Simulation summary

crystal & space group & theory & formation energy from the elements [eV per atom] \\
\hline
Zn5S2Se2Te & R3m & DFT-LDA & -0.59 \\
S1 Se1 Te5 Zn7 & Cm, No. 8 & DFT-LDA & -0.47 \\